First-principles data

* a-HfZrAlBaON (20.2 at.% Hf, 9.9 at.% Zr, 4.9 at.% Al, 3 at.% Ba, 44.6 at.% O and 17.3 at.% N): r2SCAN+rVV10 (remark: a learned potential made the glass) harmonic lattice specific heat CV at 500 K 0.369 J g⁻¹ K⁻¹, harmonic lattice specific heat CV at 600 K 0.381 J g⁻¹ K⁻¹